| Crystal | Symmetry | Method | Electron density of states mass [m_e] | Effective density of conduction states at 300 K [per cm³] | Distance to the next conduction band [eV] | Hole mass [m_e] | Hole density of states mass [m_e] | Effective density of valence states at 300 K [per cm³] |
|---|---|---|---|---|---|---|---|---|
| Cs₂KCa₂Cl₇ | I4/mmm | r²SCAN+rVV10 | 0.45 | 7.5e+18 | 0.33 | 6.0 | 13 | 1.1e+21 |